| crystal | case | functional | remark | isotropic hyperfine interaction constant of the ¹⁷O nucleus [MHz] | ¹⁷O hyperfine principal value (smallest in magnitude) [MHz] | principal ¹⁷O HFCC (middle in magnitude) [MHz] | largest-magnitude ¹⁷O A-tensor principal component [MHz] |
|---|---|---|---|---|---|---|---|
| amorphous InGaZnO4 cooled from the melt at 3 K/ps | O atom (neighbours Ga at 1.95 Å (which has 4 O), Zn at 1.98 Å (4 O), Ga at 2.06 Å (5 O), Zn at 2.11 Å (4 O); H at 2.26 Å; 2.26 Å from the defect) at interstitial H (charge 0; as H on metal; nearest metals Zn at 1.8 Å, Ga at 2.1 Å, Ga at 2.4 Å, Ga at 2.6 Å and Ga at 3.3 Å) | LAK on r²SCAN geometries | a learned potential made the glass; the structure isn't a minimum in HSE06; this form is never the stable one in HSE06 | -52.0 | -27.0 | -27.0 | -102 |
| amorphous Ga-Zn-O with Ga:Zn = 2:1 | O atom (neighbours Ga at 1.82 Å (which has 4 O), Ga at 1.89 Å (3 O), Zn at 1.99 Å (4 O); 2.87 Å from the defect) at an O vacancy holding one H (charge 0; as H on metal; the missing O was bonded to 2 Ga and 1 Zn; nearest metals Ga at 1.8 Å, Ga at 2.1 Å, Zn at 2.4 Å, Ga at 3.6 Å and Ga at 3.6 Å) | HSE06 on r²SCAN geometries | not checked against measurements; a learned potential made the glass; it may ionize in a larger cell; this form is never the stable one in HSE06 | -129 | -121 | -121 | -144 |
| amorphous oxide with a metal composition of In:Ga:Zn = 1:2:1 | O atom (neighbours Ga at 1.85 Å (which has 4 O), In at 2.12 Å (6 O), In at 2.13 Å (3 O); 3.08 Å from the defect) at an O vacancy (charge +1; the missing O was bonded to 1 In and 2 Ga; nearest metals In at 1.7 Å, Ga at 2.0 Å, Ga at 2.0 Å, Ga at 3.6 Å and Ga at 3.8 Å) | DFT-r2SCAN | not checked against measurements; a learned potential made the glass; this form is never the stable one in HSE06 | -32.5 | -22.1 | -22.3 | -53.2 |